When K2SnO2 [P212121] is calculated with r²SCAN, the effective e33 along the optimum direction is 0.09 C/m2, the piezoelectric coefficient d33 maximized over crystal orientation is 3.1 pC/N, the maximum shear piezoelectric charge constant is 7.9 pC/N, the absolute value of the hydrostatic piezoelectric modulus dh is 0.0 pC/N, the maximum g33 over all directions is 41.0 mV m/N and the maximum thickness-mode electromechanical coupling coefficient k_t² is 0.2 %. We ran r²SCAN on C2AS (Ca₂Al₂SiO₇) [P2₁] and found that its effective e33 along the optimum direction is 0.23 C/m2, its piezoelectric coefficient d33 maximized over crystal orientation is 3.4 pC/N, its maximum shear piezoelectric charge constant is 11.7 pC/N, its absolute value of the hydrostatic piezoelectric modulus dh is 0.7 pC/N, its maximum g33 over all directions is 38.8 mV m/N and its maximum thickness-mode electromechanical coupling coefficient k_t² is 0.3 %.